With DFT (PBEsol), we obtain for Li2S [Pnma] (-1.5% biaxial strain in the (100) plane) a calculated smallest direct gap of 3.962 eV.
Calculations on Hg2Mg2Se3Te [R3m] with hybrid DFT (HSE06) yield a calculated smallest direct gap of 0.840 eV.
With r2SCAN0, we obtain for GaAlSrB2O7 [R3] (-1.5% (0001) biaxial strain) a calculated smallest direct gap of 7.271 eV, an energy relative to the unstrained cell of 3.748 meV/atom and a mean in-plane stress, positive in tension of -2.839 GPa.
Calculations on RbAgI2O6 [Pm] (on the lattice of RbKI2O6) with DFT (LDA) yield a calculated smallest direct gap of 0.951 eV.
With hybrid DFT (HSE06), we obtain for AlGaS2Se [Cm] (+1% biaxial strain in (100), no Poisson relaxation) a calculated smallest direct gap of 3.043 eV, an energy relative to the unstrained cell of 1.281 meV/atom and a mean in-plane stress, positive in tension of 0.856 GPa.
With hybrid DFT (HSE06), we obtain for Al5PAs4 [I-4m2] a calculated smallest direct gap of 2.296 eV.
Calculations on In2C3N6 [C2/m] (ε = +3% along [100], all other strain components zero) with hybrid DFT (HSE06) yield a calculated smallest direct gap of 2.716 eV.
With r2SCAN0, we obtain for SiGe [P3m1] a calculated smallest direct gap of 1.979 eV.